Simulation summary

Bi2 Ho1 Li3 S6 [C2/m, no. 12] was studied in r²SCAN, where its hole effective mass at 10 degrees from the crystallographic a direction equals 0.23 m0, its hole mass 10° off the ab-plane normal equals 0.92 m0 and its b-axis hole effective mass equals 1.2 m0.
Within r²SCAN, Na7Y2(P3O10)(P2O7)2 [P2/c] is found to have a convex hull distance ΔE_hull of 9 meV/atom, an E_coh of 5.36 eV per atom and a mass per unit volume of 2.95 g cm⁻³.